{"compound": "bromellite (beryllium oxide)", "system": "interstitial N atom (N(i)), defect charge of -1", "method": "DFT (r2SCAN)", "interatomic distance r(N–Be) to the 4th closest Be atom [angstrom]": 2.18, "spring constant along the line from nitrogen to the 4th closest beryllium atom [eV/Å²]": 0.4}